Q: What does GGA-PBE give for anatase titania (I41/amd)?
A: The theoretical band gap is 2.10 eV.
Experiment gives it a band gap of 3.23 eV (anatase).

Task: estimate the HSE06@PBE result for monoclinic SnGe2C3 (Cc) (P1 ordered phase).
Answer: theoretical band gap 2.21 eV